Simulation summary

Rb2AgSbCl6 in I4/m by HSE06 hybrid DFT -> calculated band gap 2.52 eV